{"compound": "tetragonal P42/nmc HfO2 with Al and Nb substituting 6.25% and 6.25% of the cations, respectively", "system": "clamped to the polar phase's (001) plane at +2% biaxial strain, in its own lowest orientation, one quasi-random Hf28Al2Nb2O64 cell", "method": "HSE06 on r²SCAN+rVV10 geometries", "remark": "not checked against measurements; the tetragonal cell is distorted, and is tetragonal only on average", "calculated VBM–CBM gap (counting any defect levels) [eV]": 4.91}
{"compound": "parallel-stacked bilayer WGe2N4 (AbBcBbA BcCaCcB)", "system": "sites lettered from the bottom, anions in capitals", "method": "r²SCAN+rVV10", "remark": "not checked against measurements", "calculated VBM–CBM gap [eV]": 1.24}
{"compound": "polar Pca2₁ phase of ZrO2 with 12.5 cat.% Sc and 6.25 cat.% W", "system": "stress-free, one quasi-random Zr26Sc4W2O64 cell, lowest unconstrained path found for polarization reversal in 32 formula units", "method": "HSE06 on r²SCAN+rVV10 geometries", "calculated VBM–CBM gap (at the transition state) [eV]": 4.07}
{"compound": "Be-substituted m-phase HfO2 (P21/c) with a Be cation fraction of 3.12% and a compensating O-vacancy fraction of 1.56%", "system": "clamped to the polar phase's (001) plane at 0% biaxial strain, in its own lowest orientation, one quasi-random Hf31BeO63 cell", "method": "DFT (LDA)", "remark": "not checked against measurements", "calculated VBM–CBM gap (counting any defect levels) [eV]": 3.70}
{"compound": "layered hexagonal (held flat) AlN with Be on 8.33% of the cation sites and Ge on 8.33% of the cation sites", "system": "stress-free, one quasi-random Al40Be4Ge4N48 cell", "method": "DFT-r2SCAN", "remark": "the same calculation in HSE06 missed its lab check", "calculated VBM–CBM gap (counting any defect levels) [eV]": 2.89}
{"compound": "Sn-doped polar orthorhombic ZrO2 (Pca2₁) with Sn on 6.25% of cation sites", "system": "(111) film at -2% biaxial strain, one quasi-random Zr30Sn2O64 cell, lowest unconstrained path found for polarization reversal in 32 formula units", "method": "HSE06 on r²SCAN+rVV10 geometries", "calculated VBM–CBM gap (at the transition state) [eV]": 5.37}
{"compound": "antipolar o-ZrO2 (Pbca) doped with 3.12 cat.% Y and with H on 1.56% of the anion sites", "system": "stress-free, one quasi-random Zr31YO63H cell", "method": "HSE06 on r²SCAN+rVV10 geometries", "remark": "not checked against measurements", "calculated VBM–CBM gap (counting any defect levels) [eV]": 5.40}
{"compound": "Ca-doped AlN in the planar-constrained layered hexagonal phase (12.5% cation substitution, compensating vacancies at 4.17% of N sites)", "system": "stress-free, one quasi-random Al42Ca6N46 cell", "method": "HSE06 on r²SCAN+rVV10 geometries", "remark": "this method missed its lab check", "calculated VBM–CBM gap (counting any defect levels) [eV]": 1.24}
{"compound": "polar orthorhombic (Pca21) ZrO2 with La on 6.25% of the cation sites and Nb on 6.25% of the cation sites", "system": "(001) film at 0% biaxial strain, one quasi-random Zr28La2Nb2O64 cell, lowest unconstrained path found for polarization reversal in 32 formula units", "method": "HSE06 on r²SCAN+rVV10 geometries", "calculated VBM–CBM gap (at the transition state) [eV]": 4.75}
{"compound": "t-phase Hf0.5Zr0.5O2 (P42/nmc) with 6.25% Sr (cation-site basis) and 3.12% compensating O vacancies (O-site basis)", "system": "clamped to the polar phase's (001) plane at +2% biaxial strain, in its own lowest orientation, one quasi-random Hf15Zr15Sr2O62 cell", "method": "r²SCAN+rVV10", "remark": "not checked against measurements; the tetragonal cell is distorted, and is tetragonal only on average", "calculated VBM–CBM gap (counting any defect levels) [eV]": 4.44}
{"compound": "layer-doped Pca21 HfO2 (La cation fraction 12.5%, adjacent cation planes parallel to the ab plane filled in succession, charge compensated by vacancies on 3.12% of the O sublattice)", "system": "stress-free, Hf28La4O62 cell", "method": "DFT-r2SCAN", "remark": "not checked against measurements; the polar phase is strongly distorted", "calculated VBM–CBM gap (counting any defect levels) [eV]": 4.24}
{"compound": "P21/c ZrO2 with 3.12% of the cations replaced by Ba and 6.25% by Nb", "system": "stress-free, one quasi-random Zr29Nb2BaO64 cell", "method": "DFT-PBEsol", "remark": "not checked against measurements", "calculated VBM–CBM gap (counting any defect levels) [eV]": 2.84}